Relaxed structures from a DFT study of S on As's site at the As core of the 30° Shockley partial in AlAs (F-43m)

They can include metastable forms and reference structures, such as a clean host or a free molecule. Learned potentials proposed many of the starting structures, and made any amorphous part.

The defect in the dipole's cell (Al288As287S, charge +1), relaxed in r2SCAN:
576
Lattice="21.4726 -19.6914 0.9582 20.3661 19.6914 -0.876 0 0 16.0645" pbc="T T T"
As 12.514 9.407 -0.374
Al 14.849 10.218 -0.255
Al 28.775 10.27 -0.31
As 17.211 6.135 -0.203
As 24.189 6.141 -0.167
Al 19.534 6.951 -0.169
Al 26.493 6.973 -0.225
As 19.516 9.41 -0.187
As 26.471 9.425 -0.231
Al 21.836 10.231 -0.181
As 14.876 12.688 -0.235
As 21.847 12.691 -0.15
Al 17.212 13.502 -0.159
Al 24.166 13.516 -0.181
As 21.945 2.858 -0.083
Al 17.267 3.675 -0.132
Al 24.248 3.686 -0.109
As 17.273 15.966 -0.073
As 24.206 15.974 -0.106
Al 15.093 0.402 0.038
Al 22.074 0.403 0.045
Al 19.613 16.801 -0.046
As 12.789 -0.432 0.095
Al 26.914 -2.876 0.236
Al 12.954 -2.878 0.258
As 29.342 -6.965 0.388
As 10.653 -3.675 0.426
As 31.688 -3.616 0.376
Al 10.698 -6.132 0.452
Al 31.669 -6.116 0.479
As 8.4 -6.978 0.593
Al 6.156 -2.882 0.697
Al 34.051 -2.904 0.779
As 6.344 -0.423 0.847
Al 4.05 0.417 0.94
As 34.323 -0.431 1.103
As 41.256 -0.427 1.076
Al 38.971 0.419 1.124
As 4.26 2.873 1.2
Al 6.625 3.653 1.269
Al 34.608 3.788 1.431
As 6.665 6.123 1.378
Al 32.258 0.67 1.523
As 34.597 6.221 1.493
As 32.281 3.046 1.642
Al 9.007 6.914 1.552
Al 11.347 10.243 1.612
As 11.387 2.774 1.678
As 13.69 6.107 1.712
Al 29.953 7.024 1.663
As 29.942 9.466 1.679
Al 13.728 3.636 1.79
Al 27.694 3.714 1.827
As 20.706 6.135 1.846
As 27.661 6.165 1.779
Al 16.023 6.934 1.791
Al 23.019 6.958 1.837
As 16.017 9.401 1.765
As 22.997 9.414 1.824
Al 18.347 10.22 1.818
Al 25.31 10.239 1.785
As 18.369 12.685 1.849
As 25.31 12.695 1.817
As 18.452 2.859 1.894
As 25.414 2.861 1.907
Al 20.766 3.677 1.909
Al 20.696 13.509 1.867
As 20.754 15.97 1.949
Al 23.083 16.808 1.927
Al 18.578 0.405 2.04
Al 25.571 0.409 2.034
As 16.267 -0.415 2.065
As 23.272 -0.422 2.055
As 30.195 -0.411 2.051
Al 11.627 0.353 2.108
As 18.765 -16.813 2.193
Al 21.091 -15.984 2.163
As 21.15 -13.525 2.242
Al 21.145 -6.148 2.25
As 21.087 -3.691 2.181
Al 16.415 -2.869 2.193
Al 23.402 -2.879 2.191
Al 16.548 -12.673 2.292
Al 23.478 -12.708 2.256
As 16.539 -10.224 2.321
As 23.498 -10.246 2.283
Al 18.855 -9.414 2.279
Al 25.829 -9.441 2.33
As 18.829 -6.96 2.262
As 25.822 -6.973 2.302
Al 14.171 -6.143 2.331
As 14.112 -3.69 2.273
As 28.118 -3.686 2.284
Al 30.451 -2.878 2.337
Al 11.885 -9.401 2.438
Al 28.15 -6.16 2.373
As 30.497 -10.293 2.472
As 32.837 -6.96 2.52
As 11.857 -6.946 2.451
Al 9.55 -2.913 2.496
S 9.562 -0.607 2.508
Al 7.254 -6.173 2.621
Al 35.181 -6.178 2.721
As 7.258 -3.719 2.694
As 35.23 -3.702 2.801
Al 37.59 -2.896 2.895
As 2.889 -0.419 2.945
Al 7.511 0.378 2.886
Al 0.588 0.415 3.011
As 37.761 -0.427 3.098
Al 35.499 0.465 3.15
As 7.816 2.807 3.29
As 35.677 2.906 3.424
Al 33.44 7.019 3.52
Al 10.177 3.582 3.627
As 10.178 6.067 3.597
As 12.513 9.404 3.644
Al 31.086 3.804 3.674
As 31.119 6.232 3.66
Al 12.508 6.922 3.698
Al 28.776 10.259 3.701
As 14.939 2.845 3.833
As 28.844 2.896 3.848
As 17.208 6.129 3.813
As 24.187 6.14 3.845
Al 19.532 6.946 3.847
Al 26.49 6.974 3.791
As 19.514 9.406 3.828
As 26.47 9.425 3.784
Al 14.846 10.222 3.76
Al 21.835 10.228 3.836
As 14.869 12.696 3.782
Al 24.165 13.512 3.842
As 21.943 2.856 3.926
Al 17.266 3.67 3.884
Al 24.242 3.686 3.905
As 21.847 12.687 3.867
Al 17.207 13.505 3.855
As 17.262 15.971 3.941
As 24.208 15.972 3.92
As 19.784 -0.42 4.042
Al 22.082 0.402 4.038
Al 28.996 0.46 4.031
Al 19.603 16.802 3.965
As 26.731 -0.427 4.072
Al 15.089 0.395 4.068
As 22.235 -16.815 4.162
Al 17.637 -15.972 4.216
Al 24.573 -15.995 4.173
As 17.6 -3.694 4.195
As 24.587 -3.699 4.22
Al 19.906 -2.874 4.174
As 12.77 -0.436 4.173
As 17.677 -13.516 4.289
As 24.634 -13.533 4.263
Al 19.999 -12.698 4.256
Al 26.971 -12.731 4.333
As 20.009 -10.24 4.285
Al 15.376 -9.417 4.337
Al 22.332 -9.427 4.287
As 15.349 -6.968 4.321
As 22.315 -6.967 4.266
Al 24.639 -6.162 4.296
Al 17.659 -6.148 4.266
Al 12.961 -2.888 4.296
Al 26.907 -2.885 4.262
As 26.997 -10.26 4.351
As 13.061 -10.233 4.414
As 29.338 -6.967 4.408
As 31.686 -3.627 4.414
Al 29.331 -9.45 4.457
Al 10.702 -6.155 4.488
Al 31.668 -6.127 4.502
As 10.663 -3.691 4.522
As 8.399 -6.987 4.613
Al 6.161 -2.894 4.752
Al 34.047 -2.896 4.808
As 6.374 -0.434 4.907
Al 4.062 0.411 4.968
As 34.291 -0.419 5.127
As 41.217 -0.422 5.068
Al 38.922 0.42 5.132
As 4.26 2.868 5.221
Al 6.618 3.656 5.295
As 6.664 6.124 5.388
Al 34.596 3.785 5.47
As 34.59 6.218 5.514
Al 9.005 6.917 5.572
Al 11.346 10.243 5.63
Al 32.241 0.672 5.669
As 11.395 2.773 5.71
As 32.266 3.05 5.679
As 13.694 6.109 5.732
Al 29.944 7.02 5.685
As 29.94 9.457 5.69
Al 13.736 3.639 5.812
As 27.653 6.163 5.794
Al 16.026 6.936 5.807
As 16.017 9.403 5.777
As 22.992 9.405 5.841
Al 18.347 10.22 5.832
Al 25.304 10.223 5.805
As 25.297 12.673 5.839
As 18.464 2.859 5.906
As 25.399 2.859 5.921
Al 20.775 3.677 5.925
Al 27.677 3.716 5.86
As 20.708 6.132 5.861
Al 23.02 6.951 5.855
As 18.366 12.684 5.86
Al 20.691 13.507 5.882
Al 23.065 16.808 5.945
As 16.338 -0.426 6.046
Al 18.628 0.405 6.037
As 20.742 15.968 5.959
As 23.24 -0.428 6.064
As 30.166 -0.421 6.078
Al 25.528 0.406 6.052
As 18.751 -16.814 6.212
Al 21.081 -15.986 6.178
As 21.08 -3.695 6.195
Al 16.445 -2.88 6.202
Al 23.393 -2.883 6.206
Al 11.647 0.361 6.249
As 21.143 -13.526 6.258
Al 16.543 -12.676 6.312
Al 23.472 -12.709 6.271
As 16.534 -10.228 6.337
As 23.493 -10.247 6.299
Al 18.851 -9.417 6.295
As 18.825 -6.963 6.276
As 25.816 -6.976 6.321
Al 14.192 -6.172 6.339
Al 21.14 -6.151 6.265
As 14.153 -3.721 6.275
As 28.108 -3.69 6.308
Al 11.899 -9.456 6.44
Al 25.825 -9.444 6.35
As 11.894 -7.02 6.437
Al 28.144 -6.163 6.395
Al 30.441 -2.884 6.375
As 30.496 -10.292 6.489
As 32.836 -6.962 6.541
Al 7.241 -6.209 6.648
Al 9.546 -3.008 6.638
Al 35.175 -6.165 6.74
As 7.236 -3.768 6.739
As 35.216 -3.687 6.831
Al 37.577 -2.888 6.912
As 2.85 -0.418 6.941
Al 0.559 0.418 6.999
Al 7.37 0.417 7.027
As 37.724 -0.42 7.116
Al 35.442 0.455 7.239
As 9.551 -0.615 7.282
As 7.783 2.845 7.326
As 35.659 2.903 7.46
Al 10.171 3.587 7.649
As 10.175 6.072 7.614
Al 33.432 7.01 7.551
Al 31.076 3.807 7.722
As 31.107 6.237 7.676
Al 12.507 6.927 7.715
As 12.513 9.407 7.66
Al 28.772 10.24 7.719
As 14.971 2.852 7.845
As 17.219 6.138 7.828
Al 26.49 6.962 7.817
As 19.515 9.409 7.844
As 26.467 9.41 7.803
Al 14.847 10.222 7.773
As 14.871 12.693 7.791
As 21.947 2.855 7.947
As 28.831 2.89 7.86
Al 17.287 3.681 7.897
Al 24.247 3.681 7.932
As 24.186 6.134 7.864
Al 19.54 6.951 7.863
Al 21.834 10.226 7.853
As 21.838 12.684 7.884
Al 17.206 13.504 7.868
Al 24.154 13.506 7.86
As 17.262 15.968 7.947
As 24.178 15.962 7.937
Al 28.944 0.447 8.039
Al 19.596 16.803 7.977
As 12.999 -0.47 8.131
As 19.786 -0.419 8.069
As 26.68 -0.428 8.073
Al 15.242 0.407 8.06
Al 22.084 0.4 8.066
As 22.226 -16.814 8.175
Al 17.616 -15.974 8.237
Al 24.565 -15.991 8.192
As 17.608 -3.696 8.218
As 24.574 -3.703 8.237
Al 19.912 -2.874 8.193
As 17.669 -13.517 8.309
As 24.63 -13.531 8.277
Al 19.991 -12.699 8.273
As 20.003 -10.241 8.302
Al 22.326 -9.429 8.303
As 15.354 -6.974 8.344
As 22.307 -6.97 8.282
Al 17.662 -6.15 8.286
Al 24.63 -6.164 8.313
Al 13.019 -2.931 8.299
Al 26.89 -2.881 8.282
Al 26.972 -12.741 8.354
As 26.997 -10.268 8.369
As 13.061 -10.243 8.441
Al 15.374 -9.424 8.358
As 29.337 -6.968 8.426
As 31.69 -3.623 8.437
Al 29.329 -9.45 8.475
Al 10.751 -6.309 8.487
Al 31.666 -6.117 8.52
As 10.783 -3.903 8.499
As 8.407 -7.014 8.629
Al 6.118 -2.887 8.767
Al 34.045 -2.828 8.842
As 6.178 -0.426 8.971
Al 3.931 0.431 9.006
As 41.222 -0.422 9.067
Al 38.937 0.419 9.124
As 34.181 -0.367 9.193
As 4.238 2.879 9.245
Al 6.61 3.651 9.339
As 6.659 6.122 9.419
Al 34.542 3.772 9.504
As 34.586 6.213 9.543
Al 9.002 6.917 9.592
Al 11.345 10.247 9.646
As 11.447 2.804 9.703
As 32.234 3.03 9.679
As 13.71 6.13 9.743
Al 29.944 7.024 9.705
As 29.941 9.458 9.711
As 9.615 -0.632 9.847
Al 13.767 3.667 9.819
As 27.658 6.15 9.817
Al 16.038 6.949 9.822
As 16.022 9.412 9.793
Al 18.349 10.225 9.849
Al 25.309 10.229 9.82
As 25.306 12.681 9.849
As 18.47 2.862 9.926
As 25.412 2.858 9.947
Al 20.779 3.68 9.945
Al 27.703 3.697 9.896
As 20.712 6.136 9.879
Al 23.024 6.954 9.873
As 22.996 9.409 9.857
As 18.362 12.687 9.877
Al 20.686 13.507 9.899
As 30.074 -0.437 10.014
As 20.726 15.967 9.976
Al 23.045 16.804 9.961
As 16.361 -0.421 10.098
As 23.245 -0.426 10.096
Al 11.814 0.383 10.078
Al 18.644 0.41 10.076
Al 25.538 0.403 10.084
As 18.749 -16.814 10.222
Al 21.073 -15.982 10.191
As 21.078 -3.693 10.218
Al 16.458 -2.876 10.226
Al 23.391 -2.882 10.228
As 21.141 -13.524 10.272
Al 16.533 -12.678 10.334
Al 23.469 -12.709 10.286
As 23.49 -10.248 10.314
Al 18.848 -9.417 10.315
As 18.823 -6.962 10.299
As 25.81 -6.982 10.335
Al 21.139 -6.15 10.285
As 14.17 -3.722 10.309
As 28.091 -3.703 10.322
Al 32.204 0.677 10.333
As 16.532 -10.228 10.361
Al 25.821 -9.447 10.365
Al 14.197 -6.173 10.364
Al 28.135 -6.167 10.409
Al 30.407 -2.852 10.366
As 30.496 -10.291 10.505
Al 11.907 -9.47 10.479
As 11.91 -7.044 10.491
Al 9.595 -3.033 10.455
As 32.839 -6.959 10.555
Al 7.251 -6.191 10.654
Al 35.182 -6.169 10.748
As 7.265 -3.746 10.725
As 35.239 -3.7 10.826
Al 37.595 -2.888 10.924
Al 7.543 0.337 10.939
As 2.774 -0.423 10.978
Al 0.508 0.424 11.029
As 37.806 -0.43 11.121
Al 35.516 0.389 11.192
As 7.833 2.787 11.328
As 35.665 2.863 11.457
As 10.184 6.065 11.622
Al 33.432 7.025 11.574
Al 10.199 3.574 11.654
Al 31.137 3.843 11.723
As 31.106 6.269 11.703
Al 12.511 6.929 11.727
As 12.515 9.409 11.675
Al 28.776 10.256 11.735
As 17.219 6.139 11.844
Al 26.495 6.969 11.829
As 26.471 9.419 11.818
Al 14.849 10.224 11.79
As 14.872 12.693 11.807
As 14.966 2.858 11.861
As 28.89 2.866 11.883
Al 17.283 3.681 11.914
Al 24.249 3.682 11.948
As 24.19 6.138 11.883
Al 19.54 6.953 11.879
As 19.517 9.411 11.86
Al 21.836 10.23 11.868
As 21.842 12.688 11.897
Al 17.206 13.505 11.888
Al 24.159 13.513 11.868
As 24.195 15.969 11.937
As 21.948 2.857 11.967
As 17.262 15.968 11.972
Al 19.597 16.803 12.002
As 12.894 -0.439 12.136
As 19.788 -0.416 12.109
As 26.699 -0.425 12.114
Al 15.167 0.407 12.072
Al 22.087 0.403 12.097
Al 28.992 0.394 12.058
As 22.213 -16.809 12.19
Al 17.607 -15.983 12.247
Al 24.552 -15.983 12.211
As 17.607 -3.689 12.249
Al 19.911 -2.871 12.219
As 17.672 -13.523 12.323
As 24.626 -13.523 12.295
Al 19.992 -12.701 12.29
As 20.004 -10.242 12.32
Al 22.327 -9.429 12.321
As 22.308 -6.969 12.301
Al 24.632 -6.163 12.33
Al 17.662 -6.144 12.31
As 24.575 -3.703 12.256
Al 12.985 -2.895 12.295
Al 26.891 -2.878 12.296
Al 26.969 -12.73 12.373
As 26.998 -10.259 12.385
Al 15.376 -9.413 12.381
As 15.353 -6.964 12.375
As 29.344 -6.961 12.438
As 31.704 -3.598 12.428
As 13.066 -10.23 12.484
Al 29.332 -9.444 12.49
Al 10.732 -6.213 12.486
Al 31.671 -6.098 12.527
As 10.723 -3.784 12.474
As 8.41 -6.995 12.639
Al 6.14 -2.873 12.761
Al 34.084 -2.867 12.837
As 6.223 -0.414 12.893
Al 32.289 0.677 12.935
Al 3.961 0.425 12.973
As 41.227 -0.424 13.121
As 34.426 -0.447 13.232
Al 38.944 0.416 13.163
As 4.247 2.875 13.245
Al 6.626 3.631 13.323
As 6.665 6.109 13.42
Al 34.578 3.779 13.486
As 34.602 6.218 13.553
Al 9.006 6.91 13.598
As 11.439 2.805 13.721
As 32.293 3.007 13.694
Al 29.946 7.039 13.724
As 29.939 9.476 13.735
Al 11.345 10.246 13.659
As 9.457 -0.554 13.753
Al 13.751 3.664 13.834
As 13.707 6.13 13.758
As 27.662 6.157 13.83
Al 16.035 6.949 13.837
As 16.023 9.412 13.81
Al 25.308 10.234 13.833
As 18.459 2.862 13.945
Al 27.71 3.702 13.869
As 20.708 6.135 13.896
Al 23.022 6.955 13.887
As 22.996 9.411 13.873
Al 18.351 10.226 13.865
As 18.369 12.689 13.894
As 25.306 12.685 13.861
Al 20.695 13.511 13.914
As 25.419 2.862 13.961
Al 20.771 3.678 13.961
As 20.747 15.972 13.993
Al 23.073 16.81 13.969
As 16.298 -0.413 14.119
As 23.253 -0.423 14.124
As 30.305 -0.359 14.062
Al 11.631 0.357 14.087
Al 18.6 0.408 14.096
Al 25.548 0.407 14.103
As 18.751 -16.814 14.236
Al 21.074 -15.982 14.21
As 21.082 -3.691 14.24
Al 16.428 -2.867 14.244
Al 23.395 -2.879 14.246
As 21.145 -13.523 14.29
Al 16.545 -12.671 14.345
Al 23.472 -12.704 14.306
As 23.496 -10.243 14.331
Al 18.854 -9.412 14.333
As 18.826 -6.958 14.319
Al 21.142 -6.148 14.303
As 14.131 -3.693 14.321
As 28.126 -3.677 14.327
As 16.539 -10.222 14.379
Al 25.828 -9.437 14.381
As 25.824 -6.97 14.351
Al 14.179 -6.145 14.381
Al 28.151 -6.148 14.42
Al 9.537 -2.857 14.44
Al 30.447 -2.808 14.361
As 30.497 -10.296 14.519
Al 11.891 -9.413 14.497
As 11.873 -6.968 14.509
As 32.838 -6.958 14.566
Al 7.248 -6.18 14.661
As 7.262 -3.742 14.727
Al 35.184 -6.184 14.771
As 35.241 -3.716 14.852
Al 37.595 -2.893 14.95
Al 7.544 0.366 14.888
As 2.854 -0.418 14.997
Al 0.567 0.418 15.057
As 37.814 -0.433 15.174
Al 35.554 0.45 15.211
As 7.809 2.809 15.344
As 35.689 2.899 15.467
Al 10.171 3.578 15.647
As 10.181 6.067 15.641
Al 33.436 7.032 15.571
Al 31.116 3.8 15.682
As 31.121 6.234 15.708
Al 12.508 6.926 15.742
As 14.946 2.854 15.878
As 28.867 2.896 15.892
Al 29.047 0.452 16.01
As 19.769 -0.415 16.119
As 26.764 -0.418 16.114
As 22.228 -16.812 16.205
Al 24.569 -15.991 16.217
Al 19.901 -2.87 16.232
Al 17.637 -15.972 16.265
As 17.683 -13.515 16.338
As 24.633 -13.529 16.31
Al 20.002 -12.696 16.307
As 20.013 -10.238 16.335
Al 22.334 -9.425 16.337
As 22.319 -6.965 16.316
Al 24.642 -6.156 16.343
Al 17.655 -6.141 16.323
As 17.592 -3.686 16.26
As 24.594 -3.694 16.269
Al 26.976 -12.74 16.378
As 27 -10.266 16.398
Al 15.372 -9.406 16.392
As 15.342 -6.955 16.385
As 13.056 -10.214 16.487
Al 29.333 -9.45 16.503
